Computed values

Q: What does GGA-PBEsol give for randomly placed Zr atoms on Ta sites in Ta [Im-3m] (3.0 per 100 lattice sites)?
A: The typical Zr–Zr NN distance is 4.73 Å, the typical distance d(Zr–Ta) to the closest Ta atom is 2.88 Å and the typical Ta–Ta NN distance is 2.82 Å.